Calculated properties

(1 1 0)-oriented zinc blende SnGe surface, H-passivated thin film, t = 10.8 Å / r²SCAN / conduction band minimum below the vacuum level 3.77 eV
Cd2HgZn3Se3Te3 in P31m / PBE+U (remark: doubtful: it includes the strain energy of another functional's geometry) / ΔE_mix vs. P3m1 HgZnSeTe and P3m1 CdZnSeTe 0.360 meV/atom
(11-20)-oriented Gd2O2Se surface in P-3m1, slab thickness = 7.7 Å / MACE-MPA-0+D3(BJ) (machine-learned potential) / surface formation energy 1.44 J/m2
Sr2ZrTiO6 in I4/m, (100) surface, 11.2 Å film / GGA-PBEsol / calculated direct band gap 3.030 eV